crystal & space group & system & functional & E_vac − E_F [eV] \\
\hline
Ag3Cu7 & P4/mmm & (110)-oriented surface, 4.0 Å thick layer & DFT-r2SCAN & 4.5 \\